Formula  Method  Remark  C–H distance in the transition state, breaking bond [Å]  ν_imag of the transition state (magnitude, slab frozen) [cm-1]  Bader charge on the adsorbate in the transition state (net) [e]  E_ZPE(TS) − E_ZPE(IS) [eV]
the reaction CH2ICHO* → CH2ICO* + H* on Ru(0001)  rev-vdW-DF2  a reactant or product has no intact minimum; further bonds break past the saddle  1.60  659  -0.48  -0.14